Computed values

* PbSe [P63/mmc]: PBE (remark: without LO-TO splitting) highest zone-center phonon frequency 118 cm-1
* B2PN, 2D slab: GFN1-xTB (tight binding) (remark: without LO-TO splitting) highest zone-center phonon frequency 1177 cm-1
* t-elemental selenium, -2.4% biaxial strain in the (10-10) plane: PBE+D3(BJ) (remark: without LO-TO splitting) highest zone-center phonon frequency 211 cm-1; vs observed: unstrained Se (trigonal, P3121): highest zone-centre phonon = 238 cm⁻¹ (A1 mode, Raman)
* orthorhombic ordered W0.5Mo0.5 [Cmmm], +0.5% uniaxial strain along [001]: PBEsol (remark: without LO-TO splitting) highest zone-center phonon frequency 249 cm-1